r2SCAN+rVV10 gives Zr₂Zn₃O₇ (#36) a calculated band gap of 3.42 eV.
r2SCAN+rVV10 predicts that Sc2SnTe4 (R-3m) has a calculated band gap of 0.47 eV.
an optimally tuned hybrid with spin-orbit coupling predicts that Cu2InAlSe3S (P1) has a calculated band gap of 1.74 eV.
r2SCAN gives TiHf₂N (#194) a calculated band gap of 0.00 eV.
DD-RSH-CAM with spin-orbit coupling predicts that Hf₃O₃N₂ (#63) has a calculated band gap of 5.41 eV.
HSE06 gives Zn4SeS3 (P-43m) a calculated band gap of 3.08 eV.
r2SCAN predicts that Al₂CS (#122) has a calculated band gap of 2.07 eV.
DD-RSH-CAM with spin-orbit coupling gives AlGaBaO₄ (#5) a calculated band gap of 7.46 eV.
r2SCAN predicts that ordered ZnTe₀.₂Se₀.₈ (#82) has a calculated band gap of 1.80 eV.
HSE06 predicts that NaInTe2 (I4/mcm) has a calculated band gap of 1.39 eV.
G0W0 with spin-orbit coupling gives CdCa₂Se₃ (#9) a calculated band gap of 3.75 eV.
r2SCAN+rVV10 gives ordered In₀.₅Ga₀.₅As₀.₅P₀.₅ (#160) a calculated band gap of 0.33 eV.
r2SCAN predicts that Hf₂Se (#164) has a calculated band gap of 0.00 eV.
HSE06 gives W₂InRbO₈ (#164) a calculated band gap of 6.34 eV.
r2SCAN predicts that layered alpha-AlLiO₂ has a calculated band gap of 7.41 eV.
HSE06 predicts that Sn₂ZrO₆ (#162) has a calculated band gap of 5.06 eV.